[MACE-MPA-0 (machine-learned potential)] Sr12Ag2InGa (Cmmm): lowest optical-branch frequency at the BZ center (negative for an imaginary mode) = 20.61 cm^-1
[PET-OMat-S (machine-learned potential)] monoclinic intermetallic Sc2Zr3Co2 (C2/m): lowest optical-branch frequency at the BZ center (negative for an imaginary mode) = 83.44 cm^-1
[PET-OMat-S (machine-learned potential)] orthorhombic intermetallic Mg4Co (Ibam): lowest optical-branch frequency at the BZ center (negative for an imaginary mode) = 58.89 cm^-1
[BEEF-vdW] tetragonal intermetallic Cd3LaZr2 (P4/mmm): lowest optical-branch frequency at the BZ center (negative for an imaginary mode) = 59.87 cm^-1
[PET-OMAD-S (machine-learned potential)] trigonal Cd6Se5Te (P-3m1): lowest optical-branch frequency at the BZ center (negative for an imaginary mode) = 33.54 cm^-1
[PET-OMat-S (machine-learned potential)] rhombohedral FeCuBi2O6 (iron copper bismuth oxide) (R3) (remark: not the ground state): lowest optical-branch frequency at the BZ center (negative for an imaginary mode) = 92.46 cm^-1
[PET-OMat-S (machine-learned potential)] Hf2CuCo3 (P63/mmc): lowest optical-branch frequency at the BZ center (negative for an imaginary mode) = 46.39 cm^-1
[SevenNet-0+D3(BJ) (machine-learned potential)] tetragonal Bi2Ba5OSe (P4/mmm): lowest optical-branch frequency at the BZ center (negative for an imaginary mode) = -129.6 cm^-1
[CHGNet 0.3.0 (machine-learned potential)] orthorhombic MnVO4 (manganese vanadium oxide) (Pmc21): lowest optical-branch frequency at the BZ center (negative for an imaginary mode) = -109.6 cm^-1
[PET-MAD-S 1.6 (machine-learned potential)] MgIn2HfN4 (P2/m): lowest optical-branch frequency at the BZ center (negative for an imaginary mode) = 95.81 cm^-1
[SevenNet-l3i5 (machine-learned potential)] cubic Cr6AlP (chromium aluminum phosphide) (Pm-3): lowest optical-branch frequency at the BZ center (negative for an imaginary mode) = 177.9 cm^-1
[PBEsol] cubic intermetallic HfAu4Zn (F-43m): lowest optical-branch frequency at the BZ center (negative for an imaginary mode) = -70.62 cm^-1
[SevenNet-0 (machine-learned potential)] tetragonal intermetallic MoIr3 (I4/mmm): lowest optical-branch frequency at the BZ center (negative for an imaginary mode) = 79.09 cm^-1
[PET-MAD-S 1.6 (machine-learned potential)] trigonal RbLiHfF6 (rubidium lithium hafnium fluoride) (P312): lowest optical-branch frequency at the BZ center (negative for an imaginary mode) = 65.67 cm^-1
[HSEsol] HgTaNi2 (P4/mmm): lowest optical-branch frequency at the BZ center (negative for an imaginary mode) = 75.97 cm^-1
[MACE-MPA-0+D3(BJ) (machine-learned potential)] rhombohedral BaAl2TiO6 (barium aluminum titanium oxide) (R-3): lowest optical-branch frequency at the BZ center (negative for an imaginary mode) = 51.65 cm^-1